formula, symmetry, system, theory, remark, result, lab value
indium gallium zinc oxide, No. 10, "nitrogen interstitial defect (N_i), cation-ordered cell, M = 0 μB at charge +3, M = 1 μB at charge +2", HISS, an unsure charge correction; such values missed their lab check, "lattice relaxation energy in charge state +3, starting from the relaxed structure of charge state +2 1.55 eV; dimensionless Huang–Rhys coupling constant S for the defect relaxing in charge state +3 from its charge +2 geometry 46; ħω_eff, charge state q = +3, along the +3/+2 configuration coordinate 31 meV; lattice relaxation energy in charge state +2, starting from the relaxed structure of charge state +3 1.64 eV; dimensionless Huang–Rhys coupling constant S for the defect relaxing in charge state +2 from its charge +3 geometry 49; ħω_eff, charge state q = +2, along the +3/+2 configuration coordinate 31 meV", -
HF adsorbed on α-quartz SiO2(10-10) with 7.6 vicinal silanols per nm², -, "adsorbed as the whole molecule, 0.76 per square nanometre", RPA+rSE@PBEsol//r²SCAN+rVV10, not checked against measurements, "adsorption energy, defined as E(adsorbate/surface) − E(surface) − E(free adsorbate) -0.59 eV", -
"atomic H adsorbed on Si(111), with one CH3 on each top Si atom", -, "coverage 0.87 per nm², reacted: CH4 (with CH3 from the surface, unbound)", RPBE-D3//r²SCAN+rVV10, not checked against measurements; other products may be lower, reactive adsorption energy relative to the gas-phase molecule (negative = exothermic) -1.71 eV, -
an O vacancy with added H near the interface of amorphous SiO2 on amorphous InGaZnO4, -, 1.6 Å into the amorphous SiO2 from interface 1, HSE06 hybrid DFT, one site in one model; the passivant doesn't stay bonded at the defect; an unsure charge correction; not checked against measurements, "reaction energy for defect passivation using H2 molecules as source or sink of atoms, Fermi level at the middle of the amorphous InGaZnO4 band gap (exothermic negative) -1.16 eV", -
a-HfO2 with a surface OH coverage of 6.7 per nm², -, "reaction HfCp2Cl2 → Hf(C5H5)2Cl* + Cl* (HfCp2Cl2 = dichlorobis(cyclopentadienyl)hafnium), A = 1.19 nm² per cell", rev-vdW-DF2//r²SCAN+rVV10, r2SCAN+rVV10 missed its lab check on barriers; a lower path may exist; one patch of a glass that a learned potential made, activation barrier from the adsorbed state 0.67 eV; ETS − E(separated reactants) -0.49 eV, -
a-Si3N4 slab terminated by NH2 (4.3 nm⁻²) and NH (4.3 nm⁻²), -, "inhibitor layer of hexafluoroacetylacetone (enol) (bound by Hhfac + NH2* → C5HO2F6* + NH3), A = 1.16 nm² per cell", HSE06-D3(BJ)//r²SCAN+rVV10, r2SCAN+rVV10 missed its lab check on layers' densities and losses; one patch of a glass that a learned potential made; the slab has a lower form, reaction energy per added molecule from 0 to 0.9 per nm² -0.65 eV; reaction energy per added molecule from 0.9 to 1.7 per nm² -0.50 eV; reaction energy per added molecule from 1.7 to 2.6 per nm² 0.48 eV, -
Ba-doped polar orthorhombic HfO2 (Pca2₁) with Ba on 3.12% of cation sites and charge-compensating vacancies on 1.56% of O sites, -, "(001) epitaxial film, +3% biaxial strain, alloy modeled by one Hf31BaO63 SQS", r²SCAN+rVV10, -, average Z*_Born(Ba) 2.82 e; average Z*_Born(Hf) 5.18 e; average Z*_Born(O) -2.59 e, -
HCO adsorbed on W(110), -, -, RPBE//rev-vdW-DF2, the same calculation in rev-vdW-DF2 missed its lab check, "formation energy (gas-phase references: CH4, H2O, H2) 0.75 eV", -
bare (111)-oriented iridium surface, -, "surface Ir atom (bonded to 9 Ir, and to O of the adsorbate; 0.1 Å above the adsorbate-free surface's top heavy atom; one of 6 alike) beside reacted O3 (split into O2 (on Ir) and O (on Ir)), 0.98 nm⁻² coverage", r²SCAN ΔSCF on r²SCAN+rVV10 geometries, other products may be lower, "Ir 4f7/2 core-electron binding energy (CEBE) from EF on a scale anchored to one measured line 60.58 eV; iridium 4f7/2 core-electron binding energy shift (ΔCEBE) from the same level in the substrate -0.23 eV; Ir 4f7/2 CLS in the initial-state approximation, relative to the substrate peak -0.23 eV; final-state (screening) contribution to the Ir 4f7/2 binding energy shift from the substrate line 0.00 eV", -
reaction Me-amd* → CH3NC(CH2)NCH3* + H* on Ru(10-11), -, "Me-amd: N,N'-dimethylacetamidinate", harmonic transition-state theory on optB88-vdW//rev-vdW-DF2, the same calculation in rev-vdW-DF2 missed its lab check on barriers, "log10 of the forward rate coefficient in s⁻¹ at 200 °C 6.3; log10 of the forward rate coefficient in s⁻¹ at 300 °C 7.4; log10 of the forward rate coefficient in s⁻¹ at 400 °C 8.2; log10 of the reverse rate coefficient in s⁻¹ per surface site at 300 °C, for unit coverages of the reacting species 6.0", -
RhSi, Pnma, -, rev-vdW-DF2, -, formation energy from the elements -0.8 eV per atom, "RhSi (P213): formation enthalpy = -122.17 kJ/mol, or -0.63312 eV/atom"
"one V atom on suspended single-layer 1H-MoS2 with two vertically aligned S vacancies, one per face", -, -, rev-vdW-DF2 on r²SCAN+rVV10 geometries, not checked against measurements, through-sheet diffusion barrier from where the atom lands 2.33 eV, -
MgF2(110), -, "top Mg atom (originally bonded to 5 F) carrying 1 Cl (the surface has 1 F fewer), 1.58 nm² cell", r²SCAN+rVV10, a state may be metastable, Bader charge of the Mg atom 1.78 e; outward atomic displacement of Mg 0.03 Å; shortest surface bond of the Mg atom 1.91 Å; residual coordination number of the Mg atom to the surface 4, -
amorphous Al2O3 surface of 7.2 OH/nm² carrying the O-WCl4* product of the WCl5 step O-H* + WCl5 → O-WCl4* + HCl, -, "reaction WCl4* + H2 → WHCl3* + HCl, A = 1.11 nm² per cell", r²SCAN+rVV10, not checked against measurements; one patch of a glass that a learned potential made; the precursor's own reaction is doubtful; the slab has a lower form, "activation barrier from the adsorbed state 1.02 eV; ETS − E(separated reactants) 1.00 eV; ΔE, separated reactants → adsorbed products 0.53 eV; E(separated products) − E(separated reactants) 1.02 eV; desorption energy E_des of the gas-phase product 0.49 eV", -
CH3O on ethylbenzene-modified Mo(110) (1.7 ethylbenzene molecules nm⁻²), -, "1.75 nm² cell, PhEt: ethylbenzene", optB88-vdW//rev-vdW-DF2, the same calculation in rev-vdW-DF2 missed its lab check on clean surfaces; the search may have missed a lower arrangement of the layer; the clean surface's cell may differ in width, "E_ads − E_ads(clean surface), positive if weaker 0.19 eV", -
rutile TiO2, -, "(110) film at -2% biaxial strain, space group Imma", r²SCAN+rVV10, not checked against measurements, average bond length dav of Ti 1.928 Å; length of the shortest bond to any titanium atom 1.866 Å; ECoN(Ti) 5.8; max. Ti displacement from ideal site 0.14 Å; max. O displacement from ideal site 0.03 Å, -
the gas-phase reaction SiCl(CH3)3 + Si(O)(OSiH3)2 → Si(CH3)3(OSiCl(OSiH3)2), -, "second reactant: a molecular model of a silanone, which is an Si=O; surface modeled: silica", r²SCAN-D4//ωB97X-D3(BJ), not checked against measurements, heat of reaction ΔH at 298 K -302.8 kJ/mol, -
lead solute at the Σ7 CSL symmetric tilt boundary (321)[-111] in fcc gold, -, solute concentration at the boundary of 1 atom/0.95 nm², RPBE, only its sign in r2SCAN was checked against measurements, "Rice-Wang strengthening energy per solute atom (positive = strengthening, negative = embrittling), solute left at its as-cleaved site -0.49 eV", -
amorphous In-Ga-Zn oxide (In:Ga:Zn = 5:1:6), -, "O atom (neighbours Ga at 1.91 Å (which has 5 O), Zn at 1.94 Å (4 O), In at 2.08 Å (5 O)), defect-free, quenched sample 2, 1 eV broadening, energy scale calibrated to ZnO's measured peak", LAK with a full core hole on r²SCAN geometries, such values missed their lab check; a learned potential made the glass, "O K-edge absorption onset at a cross section of 0.25 Mb 531.11 eV; spectral centroid Ec of the oxygen K-edge absorption in the range 528 to 548 eV 538.52 eV; X-ray absorption peak energy Ep (O K edge, 1st of 3 peaks) 534.3 eV; O K-edge NEXAFS peak energy (2nd peak out of 3) 538.9 eV; O K-edge absorption peak energy (3rd of 3 peaks) 546.4 eV", -